Simulation summary

With r²SCAN+DMFT at 600 K with no U on the anions, we obtain for O4VW (P2/c, monoclinic) (double counting: following, bands: r2scan, kelvin: 600, wavelength: 633) a solar absorptance of an insulator's 200 nm film by DMFT of 39 %.